Crystal  Space group  Case  Method  Density of electronic states g(E) within roughly 0.4 eV on either side of the Fermi level [states/eV per atom]
A15 V₃Pd  -  Hf substituting for Pd (Hf_{Pd}), 1-in-8 replacement  AM05  1.286
Sc₄C₂Bi  R3̄m  W substituting for Sc (WSc) (site 2 of 2), dopant: W, 6.25%  r2SCAN  0.583